{"formula": "otherwise unpassivated Ge(001)-(2×1) with Si in the topmost layer", "case": "reaction H* + H* → H2(g) (recombinative desorption) at the two atoms of one dimer (Si-H and Si-H), A = 2.56 nm² per surface cell", "xc": "r2SCAN+rVV10", "remark": "this method missed its lab check on barriers", "activation energy [eV]": 2.48, "E_a,rev (from adsorbed products) [eV]": 0.41}
{"formula": "otherwise H-terminated Si(111)", "case": "reaction Si2H6(g) → SiH3* + SiH3* (dissociative adsorption) at two neighbouring top atoms (bare Si and bare Si), A = 1.15 nm² per surface cell", "xc": "r2SCAN+rVV10", "remark": "this method missed its lab check on barriers", "activation energy from the adsorbed state [eV]": 0.55, "saddle-point energy relative to the separated reactants [eV]": 0.25, "ΔE‡_rev [eV]": 3.03, "E_a,overall (largest energy increase from any state to a later one) [eV]": 0.55}